Computed values

[r²SCAN+rVV10] Sc₂IrBiO₈ (space group Cmmm), neutral Ir-on-Sc antisite defect, 24 atoms per supercell (remark: not the ground state): total spin moment per cell = 2 Bohr magnetons, highest spin magnetic moment among all atomic sites = 0.824 Bohr magnetons
[r2SCAN] Sc₄GeS₃ (space group I4/mmm): E_form = -1.89 eV/atom
[HSE12s] Ti₄MoRh₁₁ (space group Amm2), dopants on nearby sites: DOS within ~0.4 eV of EF = 0.557 states/eV per atom
[HSEsol] Au₄Si(110) slab (space group I4̄2m), 12.0 Å thick film: E_vac − EF = 4.55 eV